Compound	System	Method	Minimum bond distance r(Cr–O_lig) [Å]	Longest bond length from Cr to the ligand's O [Å]	Cr–O_oxo distance [Å]	d(Cr–OH) [Å]
aqueous [CrO(O2)2(OH)]⁻	roughly pentagonal pyramidal, singlet, ligand bound by 4 O; ligand, in any protonation state: peroxide	B3LYP-D4/C-PCM with no outer waters	1.826	1.851	1.548	1.870